Simulation summary

With transition-state theory on r2SCAN+rVV10 (no better than guessing on published processes), we obtain for the initial uptake of WCl5 with no inhibitor on bare TiN(100) versus amorphous Al2O3 with 7.2 OH per nm² (precursor gas at 10 Pa) (remark: this method missed its lab check on sticking probabilities; first steps on ideal surfaces, not a film's selectivity; one patch of a glass that a learned potential made; the slab has a lower form; this approach missed its lab check on selectivity; uptake on TiN(100) may be too high) a log10 of the uptake rate on TiN(100) over that on Al2O3 (250 °C) of 0.0, a log10 of the uptake rate on TiN(100) over that on Al2O3 (400 °C) of 0.0 and a log10 of the uptake rate on TiN(100) over that on Al2O3 (550 °C) of 0.0.